DFT results

## TaNb2S2Se4 (P3m1, no. 156)
r²SCAN+rVV10 results
lowest zone-center optical phonon frequency (negative if imaginary): 21.39 cm-1

## SnPb3S3Se (R3m, no. 160)
HSE results
ΔEf: -0.52 eV per atom

## Mg3Au2Zn (P4/mmm)
PET-OMAD-S (machine-learned potential) results
polycrystalline shear modulus in the Voigt-Reuss-Hill approximation: 29.81 GPa
isotropic Young's modulus in the Voigt–Reuss–Hill (VRH) scheme: 78.73 GPa
elastic tensor component C11: 88.59 GPa
elastic tensor component C12: 68.96 GPa
elastic tensor component C13: 62.95 GPa
elastic tensor component C33: 90.54 GPa

## RuPtNiAl3 (P4mm, no. 99)
r²SCAN results
ΔEf: -0.85 eV per atom